{"formula": "a 6-atom Ir cluster on hydroxylated α-Al2O3(0001), with 15.3 bridging OH per nm²", "case": "lowest form found, unreacted with the surface", "xc": "rev-vdW-DF2", "remark": "the same calculation in r2SCAN+rVV10 missed its lab check", "energy released per atom when isolated adatoms aggregate into the cluster (positive if exothermic) [eV]": 3.20, "binding energy of one atom to the rest of the adsorbed cluster, relative to an isolated adatom (positive if bound) [eV]": 4.86, "formation energy per atom relative to the bulk metal [eV]": 2.93, "average energy per atom needed to remove all atoms of the cluster from the surface to vacuum as free atoms [eV]": 4.78, "fragmentation energy into adsorbed clusters of 4 and 2 atoms [eV]": 4.80, "fragmentation energy into adsorbed clusters of 3 and 3 atoms [eV]": 5.82}
{"formula": "amorphous In-Zn oxide (In:Zn = 1:5)", "case": "O atom (bonded to 2 In and 2 Zn; 3.82 Å from the defect) at interstitial H (charge -1; as a hydroxyl; nearest metals Zn at 2.3 Å, Zn at 2.3 Å, In at 2.5 Å, Zn at 2.6 Å and Zn at 2.6 Å)", "xc": "r²SCAN", "remark": "not checked against measurements; a learned potential made the glass; it may ionize in a larger cell; metals trap two of the electrons, and in HSE06 such forms are almost never as stable as charge +1; includes a lasting rearrangement of the glass; without the cell's charged background, about 0.2 eV higher per unit of positive charge; with the core hole its sign may differ", "initial-state O 1s core-level shift (CLS) from the mean O binding energy in the defect-free film [eV]": 0.16, "initial-state O 1s core-level binding energy shift relative to the same atom in the defect-free structure [eV]": 0.09}
{"formula": "ion-pair production in the gas phase (e + Ta(GeH3)Cl4 → TaCl4⁺ + GeH3⁻ + e)", "xc": "ωB97M-V//ωB97X-D3(BJ)", "remark": "not checked against measurements", "thermochemical reaction threshold ΔE(0 K) [eV]": 7.32}
{"formula": "LaGaBi2", "sg": "P6/mmm, No. 191", "case": "r2SCAN structure", "xc": "r²SCAN", "remark": "without dispersion, so weakly bound layers or chains may lie too far apart", "a-axis ρ₀λ figure of merit in the constant-mean-free-path approximation [×10⁻¹⁶ Ω m²]": 50.2, "(ρ₀λ)_c, constant mean free path [×10⁻¹⁶ Ω m²]": 19.0, "ρ0λ from the directionally averaged conductivity in the constant-mean-free-path approximation [×10⁻¹⁶ Ω m²]": 32.5}
{"formula": "SiO2 on biaxially strained Si0.75Ge0.25(110) (in-plane lattice constant of Si)", "case": "Si dangling bond (backed by three Si, a centre of the Pb family) with N in place of the Si near the interface, 0.8 Å into the Si0.75Ge0.25 from interface 2", "xc": "TASK", "remark": "one site in one model; one charge is only metastable; the same calculation in HSE06 missed its lab check", "0/-2 CTL relative to the Si0.75Ge0.25 VBM [eV]": 1.64}
{"formula": "neutral Sn atom interacting with a neutral Tl atom in vacuum", "case": "lowest electronic state found, relative to the separate atoms", "xc": "scalar-relativistic ωB97M-V", "remark": "not checked against measurements; lacks spin-orbit coupling, which matters here", "interaction potential at an internuclear distance of 2 Å [eV]": 3.906, "interaction potential at an internuclear distance of 2.2 Å [eV]": 0.817, "interaction potential at an internuclear distance of 2.4 Å [eV]": -0.792, "interaction potential at an internuclear distance of 2.6 Å [eV]": -1.480}
{"formula": "substitutional nitrogen impurity (N_O) in low-density (5.53 g cm⁻³) amorphous InGaZnO4", "case": "at an O site originally bonded to Ga at 1.88 Å, Zn at 1.96 Å, Zn at 2.03 Å, Zn at 2.12 Å, Fermi level at the conduction band minimum, against ½N2 and ½O2", "xc": "r²SCAN", "remark": "a learned potential made the glass; not checked against measurements, and a related check on crystals missed; a single hole may be bound too weakly; one site in one model; includes a lasting rearrangement of the glass", "formation energy in charge state 0 [eV]": 4.45}
{"formula": "one Re atom on a free-standing pristine HfS2 monolayer with the octahedral 1T structure", "case": "where it lands", "xc": "r²SCAN+rVV10", "remark": "this method missed its lab check", "normal distance to the central plane of the 2D layer [Å]": 2.06}
{"formula": "wurtzite Al0.67Sc0.33N with Ga on 16.7% of the cation sites", "case": "(0001) film at -2% biaxial strain, one quasi-random Al24Sc16Ga8N48 cell", "xc": "r²SCAN", "remark": "not checked against measurements", "longitudinal bulk acoustic wave velocity along the c axis, open circuit [km/s]": 8.72}
{"formula": "reaction Ru(C2H5)Cp(CO)2* + H* → Ru(C2H5)(CO)2* + CpH* on Ru(10-15)", "xc": "harmonic transition-state theory on r²SCAN+rVV10//rev-vdW-DF2", "remark": "the same calculation in rev-vdW-DF2 missed its lab check on barriers; only an estimate, as no saddle converged", "log10 of the forward rate constant in s⁻¹ at 200 °C, per site at unit coverages": -5.1, "log10 of the forward rate constant in s⁻¹ at 300 °C, per site at unit coverages": -1.8, "log10 of the forward rate constant in s⁻¹ at 400 °C, per site at unit coverages": 0.6, "log10 kb (s⁻¹ per site, unit coverages) at 300 °C": -15.6}
{"formula": "benzaldehyde adsorbed on bare α-MoO3(010)", "case": "coverage 0.77 per nm², intact", "xc": "ωB97M-V//r²SCAN+rVV10", "adsorption energy, defined as E(adsorbate/surface) − E(surface) − E(free adsorbate) [eV]": -0.51}
{"formula": "W(110) (clean surface)", "case": "reaction [S]* + Mo(CO)6 → [S]Mo(CO)5* + CO at a full inhibitor layer of benzenethiol (bound by PhSH → C6H5* + S* + ½ H2; 2.0 per nm²), 1.48 nm² cell, gas at 10 Pa", "xc": "transition-state theory on r²SCAN+rVV10", "remark": "not checked against measurements; from a constrained structure, not a true saddle; with estimated vibrations", "log10 of the net rate per site in s⁻¹ at 150 °C, for this reaction in the absence of competing ones": 1.8, "log10 of the net rate per site in s⁻¹ at 250 °C, for this reaction in the absence of competing ones": -0.4, "log10 of the net rate per site in s⁻¹ at 350 °C, for this reaction in the absence of competing ones": -0.2}
{"formula": "the gas-phase reaction CH2C(NH2)NH2 → CH2C(NH)NH2 + H", "xc": "a collision-limit estimate on ωB97M(2)//PBE0-D3(BJ) with Lindemann falloff", "remark": "not checked against measurements", "log10 of the upper-bound rate coefficient in s⁻¹ (300 °C, 100 Pa N2 buffer gas)": -15.8}
{"formula": "copper dialuminide (CuAl2)", "sg": "I4/mcm, No. 140", "case": "unsupported (110) film with a thickness of 3.96 nm, made, 37 atomic layers, both faces Al-terminated and cut 1.35 Å above the next Al layer", "xc": "RPBE on rescaled r²SCAN geometries", "density of states at the Fermi level [states/(eV atom)]": 0.363}
{"formula": "an O vacancy in amorphous In-Ga-Zn oxide (In:Ga:Zn = 1:1:2)", "case": "162-atom sample no. 3", "xc": "DD-PBE0 + transition-state theory with r²SCAN prefactors", "remark": "a learned potential made the glass; not checked against measurements", "base-10 logarithm of the defect diffusivity in cm²/s at 100 °C in the +2 charge state": -21.3, "base-10 logarithm of the defect diffusivity in cm²/s at 200 °C in the +2 charge state": -16.7, "base-10 logarithm of the defect diffusivity in cm²/s at 300 °C in the +2 charge state": -13.7, "base-10 logarithm of the defect diffusivity in cm²/s at 400 °C in the +2 charge state": -11.7}
{"formula": "non-polar orthorhombic (Pbcn) HfO2 with Zr on 75% of the cation sites", "case": "stress-free, one quasi-random Zr24Hf8O64 cell", "xc": "r²SCAN+rVV10", "effective coordination number of zirconium": 5.8, "average length of bonds to Zr [Å]": 2.096, "effective coordination number of hafnium": 5.8, "average length of bonds to Hf [Å]": 2.082, "effective coordination number of oxygen": 2.9, "average length of bonds to O [Å]": 2.092}
{"formula": "amorphous InGaZnO_x (In/Ga/Zn molar ratio 4/2/3)", "case": "In atom (bonded to 6 O at 2.02 to 2.39 Å), defect-free, quenched sample 4", "xc": "HSE06 on r²SCAN geometries", "remark": "such values missed their lab check, which had only other elements; a learned potential made the glass", "C_Q (e²qQ/h) of ¹¹⁵In [MHz]": 208}
{"formula": "amorphous Si3N4 with 4.3×10¹⁴ cm⁻² NH2 and 4.3×10¹⁴ cm⁻² NH", "case": "reaction [C5H9O2]* + Ru(tmm)(CO)3 → [C5H9O2]Ru(tmm)(CO)2* + CO (Ru(tmm)(CO)3 = tricarbonyl(trimethylenemethane)ruthenium) at a full inhibitor layer of pivalic acid (bound by tBuCOOH + NH2* → C5H9O2* + NH3; 3.4 per nm²), 1.16 nm² cell, gas at 10 Pa", "xc": "transition-state theory on r²SCAN+rVV10", "remark": "not checked against measurements; a higher saddle may lie on the way; an unconfirmed saddle; its edge-sharing tetrahedra may be unusually reactive; one patch of a glass that a learned potential made; the slab has a lower form; with estimated vibrations", "log10 of the pre-exponential factor for the reaction from the adsorbed state in s⁻¹ at 250 °C": 13.5}
{"formula": "zinc-blende SiC (3C, F-43m) with 3.12% N substitution on the C sublattice (1.5×10²¹ dopants/cm³)", "case": "periodic array of neutral dopants, at the undoped r2SCAN lattice, no spin-orbit coupling", "xc": "HSE06 on r²SCAN geometries", "remark": "this method missed its lab check", "Fermi level relative to the valence band maximum [eV]": 2.842, "optical effective mass of electrons m*_opt [m_0]": 0.358, "unscreened plasma frequency [eV]": 2.41}
{"formula": "Y3Pd4", "sg": "R-3, No. 148", "case": "r2SCAN structure", "xc": "LAK + Boltzmann transport with a constant relaxation time", "remark": "the same calculation in r2SCAN missed its lab check on Hall coefficients for a constant mean free path; the mean Hall coefficient's sign depends on the scattering that is assumed", "ordinary RH (B ∥ a, B → 0, 295 K) [×10⁻¹⁰ m³/C]": -2.18, "ordinary part of the weak-field Hall coefficient at 295 K for H//c (RH < 0 if electron-like) [×10⁻¹⁰ m³/C]": -0.248, "ordinary ⟨RH⟩ (295 K, B → 0, orientation average) [×10⁻¹⁰ m³/C]": -1.54}
{"formula": "clean TiN(100)", "case": "(1-ethyl-1,4-cyclohexadiene)(ethylbenzene)ruthenium adsorbed on a full inhibitor layer of butanethiol (bound by BuSH → C4H9S* + ½ H2; 5.6 per nm²), less one molecule per cell,, 1.78 nm² cell, gas at 10 Pa", "xc": "transition-state theory on optB88-vdW//r²SCAN+rVV10", "remark": "not checked against measurements; the reference layer relaxed to a lower form; with estimated vibrations", "log10 of the equilibrium fractional coverage by the intact molecule at 250 °C, ignoring reactions": -7.5}
{"formula": "Ru/Si-terminated CsCl-type RuSi(110) with one Ru atom replaced by Zn at a depth of 2.2 Å", "xc": "r²SCAN+rVV10 on rescaled rev-vdW-DF2 geometries", "remark": "the same calculation in rev-vdW-DF2 missed its lab check on pure metals", "ΔE_sub (Zn from Zn(s), Ru to Ru(s)) [eV]": 2.34, "seg. energy (ref. like site at depth 4.2 Å, negative favors this site) [eV]": -0.76}
{"formula": "fcc Ir Σ11 (113)[1-10] symmetric tilt grain boundary containing C solute", "case": "one solute atom per 0.86 nm²", "xc": "r²SCAN", "remark": "this method missed its lab check", "energy change on moving the solute from an interstitial site in bulk Ir to the most stable segregation site [eV]": -0.56}
{"formula": "H_i close to the Si(110)–SiO2 boundary", "case": "3.4 Å into the Si from interface 2, bonded to 2 Si at charge +1, bonded to 1 Si at charge -1", "xc": "HSE06", "remark": "one site in one model; its depth differs with its charge", "total spin magnetisation in charge state -1 [Bohr magnetons]": 0.00, "shortest bond length of the H atom, to Si, charge state -1 [Å]": 1.653, "net atomic charge on the H atom from IAO population analysis, charge state -1 [e]": -0.24}
{"formula": "amorphous InGaZnO_x (In/Ga/Zn molar ratio 2/1/2)", "case": "O atom (bonded to 1 In, 1 Ga and 1 Zn; 1.74 Å from the defect) at interstitial H (charge +1; as a hydroxyl; nearest metals Ga at 2.4 Å, In at 2.4 Å, In at 2.7 Å, Zn at 2.8 Å and Zn at 3.0 Å)", "xc": "r²SCAN", "remark": "not checked against measurements; a learned potential made the glass; without the cell's charged background, about 0.2 eV higher per unit of positive charge; with the core hole its sign may differ", "initial-state O 1s core-level shift (CLS) from the mean O binding energy in the defect-free film [eV]": -0.02, "initial-state O 1s core-level binding energy shift relative to the same atom in the defect-free structure [eV]": 0.47}
{"formula": "the reaction CH2CH* → CH2* + CH* on Al-terminated Al3Ta(110)", "xc": "optB88-vdW//rev-vdW-DF2", "remark": "the same calculation in rev-vdW-DF2 missed its lab check", "energy barrier for the surface reaction from the adsorbed initial state [eV]": 1.27}
{"formula": "ZrO2", "sg": "Pca21", "case": "interstitial Ru", "xc": "r²SCAN", "remark": "the spin is unsure; a lower state may be missing", "number of unpaired spins in charge state +5": 3, "number of unpaired spins in charge state +4": 2, "number of unpaired spins in charge state +3": 1, "number of unpaired spins in charge state +2": 0.0, "number of unpaired spins in charge state 0": 0.0, "number of unpaired spins in charge state -2": 0.0}
{"formula": "amorphous SiO2 surface with an OH density of 4.1 nm⁻²", "case": "reaction O-H* + HfCp(OMe)3 → O-Hf(OMe)3* + CpH (HfCp(OMe)3 = (cyclopentadienyl)trimethoxohafnium), 1.45 nm² cell, gas at 10 Pa", "xc": "transition-state theory on optB88-vdW//r²SCAN+rVV10", "remark": "r2SCAN+rVV10 missed its lab check on sticking probabilities; one patch of a glass that a learned potential made; the adsorbed and transition states count from slightly different forms of the surface; the reference surface relaxed to a lower form; the slab has a lower form; with estimated vibrations", "log10 of the rate constant from the adsorbed state in s⁻¹ at 250 °C": 1.0}
{"formula": "clean W(110) surface versus an a-SiO2 surface with 4.1 OH groups per nm²", "case": "initial uptake of trimethylaluminium after the inhibitor acetic acid (100 Pa; a full layer wherever it stays), precursor at 10 Pa", "xc": "transition-state theory on rev-vdW-DF2//r²SCAN+rVV10 (no better than guessing on published processes)", "remark": "this method missed its lab check on sticking probabilities; first steps on ideal surfaces, not a film's selectivity; one patch of a glass that a learned potential made; the limits are for a further step that takes 1 s or no time; the slab has a lower form; this approach missed its lab check on selectivity; uptake on SiO2 may be too low; uptake on W(110) is rough", "lower bound on the orders of magnitude by which uptake is faster on W(110) than on SiO2 at 150 °C": -23.1, "upper estimate of log10 of the uptake rate on W(110) relative to SiO2 at 150 °C": -19.3}
{"formula": "bare Mo(110) slab", "case": "F atom (in C4F4; bonded to C, and to Mo of the surface; one of 2 alike) of reacted hexafluorobutadiene (split into C4F4 (on Mo) and 2 × F (on Mo)), coverage 0.89 per nm²", "xc": "r²SCAN ΔSCF on r²SCAN+rVV10 geometries", "remark": "not checked against measurements; other products may be lower", "core-level shift (CLS) of F 1s, after addition of the surface's pre-adsorption work function, with respect to F bonded to C and 1.31 Å from its heavy neighbour in the free C4F6 molecule [eV]": -4.89, "initial-state part of the F 1s shift (relative to F bonded to C in gaseous C4F6, 1.31 Å from its heavy neighbour, after adding the adsorbate-free surface's work function) [eV]": -1.21, "final-state (screening) part of the F 1s shift (relative to F bonded to C in gaseous C4F6, 1.31 Å from its heavy neighbour, after adding the adsorbate-free surface's work function) [eV]": -3.68}
{"formula": "aqueous-phase silicon–oxygen bond scission by HF with H3O⁺ participation in silicon oxynitride modeled as the Si(NHSiH3)(OSiH3)(OH)-OSiH3 cluster", "case": "3 further explicit waters, etchant at 1 mol/L, its parts already together, associative path", "xc": "ωB97M-V/SMD//B3LYP-D4", "remark": "this method missed its lab check", "gas-phase electronic energy term in the Gibbs free energy barrier ΔG‡ at 25 °C [kJ mol⁻¹]": 41.8, "contribution of implicit solvation to the free energy of activation at 25 °C [kJ mol⁻¹]": 11.7, "zero-point vibrational energy (ZPVE) contribution to the Gibbs energy of activation at 25 °C [kJ mol⁻¹]": -10.7, "ΔH‡_thermal (25 °C, excl. ZPE) [kJ mol⁻¹]": 3.6, "−TΔ‡S (25 °C) [kJ mol⁻¹]": -7.0}
{"formula": "neutral Ru atom interacting with a neutral Cd atom in vacuum", "case": "lowest electronic state found, head-on collision, by centre-of-mass energy", "xc": "scalar-relativistic LDA", "remark": "not checked against measurements", "r_min(E = 1 eV) [Å]": 2.025, "r_min(E = 3 eV) [Å]": 1.903, "r_min(E = 10 eV) [Å]": 1.699, "r_min(E = 30 eV) [Å]": 1.458, "r_min(E = 100 eV) [Å]": 1.181, "r_min(E = 300 eV) [Å]": 0.931}